Computed values

At the PBE level, cubic KCdF₃ in Pm-3m (at the lattice parameters of KZnF₃) shows a mean electron mass of 0.44 m_e.
At the PBEsol level, tetragonal HfSiS in P4/nmm shows a shear modulus (Hill average) of 99.44 GPa, a Young's modulus (Hill average) of 243.3 GPa, an elastic constant C11 of 266.1 GPa, an elastic constant C12 of 94.49 GPa, an elastic constant C13 of 83.17 GPa and an elastic constant C33 of 266.5 GPa.
At the PET-OMAD-S (machine-learned potential) level, trigonal CdZnSeTe in P3m1 (+2.4% [11-20] uniaxial strain) (remark: without LO-TO splitting) shows a top optical phonon of 182 cm-1.
At the r2SCAN level, beta-Zn₂V₂O₇ shows a calculated smallest direct gap of 2.511 eV.
At the PBE+U level, Co4InFeO7 in P63/mmc shows an energy of formation of -1.5 eV/atom.
At the PBEsol+D3(BJ) level, orthorhombic CaF₂ (uniaxially strained by -3% along [010], zero transverse strain) shows a calculated band gap of 7.8 eV. Experimentally, unstrained CaF2 (Fm-3m) has a band gap of 11.92 eV.
According to PBE+D3(BJ), trigonal W₃MoS₂Se₆ in P3m1 has a lattice constant a of 3.244 Å, a lattice constant c of 25.21 Å, a density of 8.566 g/cm³ and a mean distance to the nearest neighbour of 2.491 Å.
According to PBE+D3(BJ), NbPtS4 in P2/m has a lowest optical phonon at the zone centre (negative if imaginary) of -151.9 cm⁻¹.
At the PBEsol level, Co2GeSi in P21 (+2% biaxial strain in the (001) plane) shows a longest distance from Si to its first shell of neighbours of 2.825 Å and a strain normal to the (001) plane of -1.620 %.
According to LDA, MgPbZn3S5 in R3m has a mean electron mass of 0.93 m_e.
At the PBEsol level, hexagonal Ni₂SnBi in P-6m2 shows an energy of formation of -0.2 eV/atom.
According to MACE-MPA-0 (machine-learned potential), monoclinic KInP₂S₇ in C2 (-3% equibiaxial strain in (010)) has an energy relative to the unstrained cell of 5.923 meV/atom and a mean in-plane stress, positive in tension of -1.219 GPa.
At the optB88-vdW level, tetragonal SiGe₂C in P-4m2 shows a density of states within about 0.2 eV of the Fermi level of 0.061 states/eV per atom.
According to vdW-DF2, Ru4GeSi3 in R3 (remark: doubtful: it includes the strain energy of another functional's geometry) has an energy of formation of -0.1 eV/atom.
According to PBEsol, trigonal CdZn₃Te₄ in P3m1 (+1.2% equibiaxial strain in (0001)) (remark: doubtful) has a mean electronic relative permittivity of 9.056 and a long-wavelength refractive index (mean over directions) of 3.009.
At the PBE level, tetragonal LaY₃Co₄Si₄ in P4mm shows a net moment of 0.1 μB/atom.